Calculated properties

## B2TaNbO8 (Pmma), 2 + 2 superlattice
PBEsol results
average distance from Nb to its 8 nearest neighbors: 2.069 Å